DFT results

Crystal & Symmetry & System & Functional & Remark & Result \\
\hline
zirconium disilicide & Cmcm & DFT-r2SCAN optimised structure, c$_0$ < a$_0$ < b$_0$ & r2SCAN & - & ballistic-limit conductance per cross-sectional area, current crossing the (111) plane 0.340 ×10¹⁵ S/m² \\
bond scission of adsorbed CH$_2$NCH$_2$ that gives CH$_2$NCH* and H* on copper (111) & - & - & RPBE//rev-vdW-DF2 & - & E$_a$ from the adsorbed reactant 1.12 eV \\
amorphous Si$_3$N$_4$ with 4.3×10¹⁴ cm⁻² NH$_2$ and 4.3×10¹⁴ cm⁻² NH & - & reaction MoOF4 → MoOF3* + F* at a full inhibitor layer of acetylacetone (enol) (bound by Hacac + NH2* → C5H7O2* + NH3; 3.4 per nm²), less one molecule per cell,, lateral cell area 1.16 nm², under 10 Pa of gas & transition-state theory on optB88-vdW//r²SCAN+rVV10 & not checked against measurements; an unconfirmed saddle; its edge-sharing tetrahedra may be unusually reactive; one patch of a glass that a learned potential made; other bonds change too; the slab has a lower form; with estimated vibrations & common logarithm of the forward reaction rate coefficient (per second, from the adsorbed state) at 400 °C -4.2 \\
dititanium nitride & P4$_2$/mnm & substitutional nickel impurity at the titanium site & RPBE on r²SCAN geometries & not checked against measurements & Ni impurity formation energy, referenced to bulk Ni and bulk Ti 2.39 eV \\
InGaZnO4 (R3m) with Tl on 11.1% of the Ga sites (1.4×10²¹ cm⁻³) & - & crystal with Ga and Zn in separate layers, periodic array of neutral dopants, at the undoped r2SCAN lattice, no spin-orbit coupling & HSE06 on r²SCAN geometries & not checked against measurements & conduction band velocity normalized to the undoped band's at the level one electron per dopant would reach (corrected for the dopant array's band folding) 0.95; Bloch character of the unfolded conduction band at the filling level for one electron per dopant atom 80 %; thallium admixture in the conduction band at the level reached if each dopant gave one electron 17 %; replaced-atom character of the undoped conduction band at the energy corresponding to a filling of one electron per dopant 1.8 % \\
wurtzite ZnO co-doped with Li (16.7% of cation sites) and In (16.7% of cation sites) & - & σ = 0, single SQS configuration, Zn$_{32}$Li$_8$In$_8$O$_{48}$ & r²SCAN+rVV10 & - & ρ 5.537 g/cm3; effective polar phonon frequency perpendicular to c 362 cm-1; effective polar phonon frequency along c 304 cm-1 \\
WCl$_5$/hydroxylated m-ZrO$_2$(-111), bridging OH density 4.5 nm⁻² & - & molecular adsorption, coverage 0.75 nm⁻² & RPBE-D3//r²SCAN+rVV10 & not checked against measurements; a bond of the surface opens & adsorption energy E$_{ads}$ (negative = exothermic) -2.84 eV \\
sinoite (disilicon dinitride oxide) & - & vacancy–fluorine defect pair (Vac$_{\mathrm{N}}$–F$_{\mathrm{O}}$), ground-state configuration in each charge state & HSE06 & the supercell may bias an open shell's anisotropy; not checked against measurements & minimum eigenvalue of the elastic dipole tensor P(q = -1), electron chemical potential at the VBM (positive for a defect that expands the host) -15.9 eV; intermediate principal double-force moment of the defect (elastic dipole, positive = expansive), charge -1, Fermi level at the top of the valence band -1.4 eV; largest principal value of the elastic dipole tensor in charge state -1 with the Fermi level at the VBM (positive for lattice expansion) 4.5 eV \\
rutile cell of 8 TiO$_2$ formula units with 2 Ti replaced with Y and 1 O atom removed & - & film orientation: (110), in-plane lattice: clamped to MoO$_2$, space group: P1, configuration: lowest in energy found & DD-PBE0 on r²SCAN+rVV10 geometries & not checked against measurements; the rutile cell is partly reconstructed; functionals give different space groups; for one orientation of the dopants & calculated band-gap energy 4.43 eV \\
baddeleyite-type hafnia & - & substitutional phosphorus impurity at the hafnium site, N↑ − N↓ equivalent to 1 μB at q = 0 and 0 μB at q = -1 & r2SCAN & one charge is never the lowest (negative U); this method missed its lab check & (0/-) level relative to the valence band maximum 2.01 eV; (0/-) level's depth below the conduction band minimum 2.58 eV \\
1T-hafnium disulfide & - & substitutional zinc impurity at the hafnium site, each chemical potential set to the energy per atom of the pure element & HSE06 & a hybrid suits this metal reservoir poorly; not checked against measurements & defect formation enthalpy with the Fermi energy at midgap 5.14 eV; ground-state defect charge for E$_F$ − E$_V$ = E$_g$/2 -2 e; ΔE$_f$(q = 0) with the Fermi energy at the VBM 5.82 eV; ΔE$_f$(q = -2) with the Fermi energy at the VBM 6.98 eV \\
gas-phase dissociative ionization e⁻ + MoO2Cl2(NHMe2) → MoO2Cl(NHMe2)⁺ + Cl + 2 e⁻ & - & - & PBE0-D3(BJ)//ωB97X-D3(BJ) & not checked against measurements & thermochemical threshold at 0 K 10.49 eV \\
the reaction CH3CH2OH* → CH3CH2O* + H* on Ru(0001) precovered with 1.9 (Cp) per nm² & - & 1.59 nm² cell & r²SCAN+rVV10//rev-vdW-DF2 & the same calculation in rev-vdW-DF2 missed its lab check on clean surfaces' barriers; any barrier to entering the layer is left out & transition-state level on the energy profile, with the gas-phase reactant as zero -0.28 eV \\
a-InGaZnO (In:Ga:Zn = 2:2:1) & - & O atom (neighbours Ga at 1.82 Å (which has 4 O), Ga at 1.88 Å (6 O), Ga at 2.07 Å (5 O); 2.54 Å from the defect) at interstitial H (charge -1; as H on metal; nearest metals Ga at 1.8 Å, In at 2.0 Å, In at 2.7 Å, In at 3.0 Å and Ga at 3.0 Å) & r2SCAN & such values missed their lab check; a learned potential made the glass; usually not the lowest form at this charge & ¹⁷O QCC (C_Q) 5.25 MHz; η$_Q$ 0.27 \\
neutral Y atom interacting with a neutral I atom in vacuum & - & lowest-energy state found, with respect to the isolated atoms & scalar-relativistic r²SCAN & not checked against measurements & pair potential V(r) at r = 2.4 Å -2.808 eV \\
otherwise clean Si(001)-2×1, with its top layer of Ge & - & reaction BH2* → BH* + H* (decomposition of an adsorbed fragment; the group's H moves to a surface Ge atom that is three or more bonds from its site, and its B atom bonds to a surface Ge atom that is bonded to its site) at the two atoms of one dimer (Ge-BH2 and Ge-H), 2.36 nm² cell & RPBE//r²SCAN+rVV10 & not checked against measurements; the surface rearranged as it relaxed & energy of the products relative to the reactants 0.65 eV; reaction energy to the product, at the best site found -0.09 eV \\